Calculated properties

crystal; case; functional; remark; result
CH2NC(CH3)NC* on Ru(0001); -; optB88-vdW//rev-vdW-DF2; the same calculation in rev-vdW-DF2 missed its lab check; energy of formation from CH4(g), NH3(g) and H2(g) 3.94 eV
a-InGaZnO4 (low density, 4.75 g/cc); "O atom (bonded to 1 In, 1 Ga and 2 Zn; 3.73 Å from the defect) at an O vacancy holding two H (charge +2; as one H on metal and a hydroxyl; the missing O was bonded to 2 In and 1 Zn; nearest metals In at 2.0 Å, Zn at 2.5 Å, Zn at 2.8 Å, Zn at 3.7 Å and Ga at 4.0 Å)"; HSE06 on r²SCAN geometries; "such values missed their lab check; a learned potential made the glass; includes a lasting rearrangement of the glass"; ¹⁷O QCC (C_Q) 3.83 MHz